Computed values

| Crystal | Symmetry | Functional | Lowest Γ-point phonon frequency excluding acoustic modes (imaginary reported as negative) [cm⁻¹] | Average κL at room temperature [W/mK] | Directionally averaged lattice thermal conductivity at room temperature without isotope scattering [W/mK] |
|---|---|---|---|---|---|
| GaAlN2 | Pmmn | PBEsol | 151.6 | 16.91 | 17.01 |